Compound  System  Theory  Remark  Energy change on moving Be from the film's middle to the site, negative if favorable [eV per Be]
t-ZrO2 (101) slab in vacuum (P42/nmc, 6 cation layers)  indexed with a = 3.6 Å, b = 3.6 Å, c = 5.2 Å, no adsorbates, Be-doped in the second cation layer, 1 Be on Zr sites and 1 O vacancy per 45 Å² cell  one-shot HSE06 on r2SCAN+rVV10 orbitals and geometries  the same calculation in r2SCAN+rVV10 missed its lab check; the doped film is only metastable; the doped film is only metastable with the dopants in the middle  -0.998